First-principles data

r2SCAN+U+rVV10 run on Tl3VBr7 [C2] finished: volume = 31 Å³/atom